DFT results

Calculations on the initial uptake of RuO4 after the inhibitor benzotriazole (100 Pa; a full layer wherever it stays) on bare Cu(111) vs. methylated amorphous SiO2 standing in for SiOCH, σ(Si-CH3) = 2.8 nm⁻², σ(OH) = 1.4 nm⁻² (precursor pressure at the surface 10 Pa) with transition-state theory on rev-vdW-DF2//r2SCAN+rVV10 (no better than guessing on published processes) (remark: this method missed its lab check on sticking probabilities; first steps on ideal surfaces, not a film's selectivity; one patch of a glass that a learned potential made; the slab may have a lower form; this approach missed its lab check on selectivity; uptake on Cu(111) is rough; uptake on SiOCH may be too low) yield a log10 of the relative uptake rate on Cu(111) versus SiOCH at 150 °C of 7.9, a log10 of the relative uptake rate on Cu(111) versus SiOCH at 250 °C of 6.5 and a log10 of the relative uptake rate on Cu(111) versus SiOCH at 350 °C of 5.5.